Simulation summary

Calculations on the reaction BuSH → SBu* + H* (by S-H scission, opening one of the surface's Si-O bonds; BuSH = butanethiol) on α-cristobalite SiO2(101) with 4.9 Cl per nm² (1.63 nm² cell, gas at 10 Pa) with transition-state theory on ωB97M-V//r2SCAN+rVV10 (remark: r2SCAN+rVV10 missed its lab check on sticking probabilities; a lower path may exist; with estimated vibrations) yield a log10 k$_{fwd}$ (k$_{fwd}$ in s⁻¹, adsorbed reactant) at 250 °C of -9.7.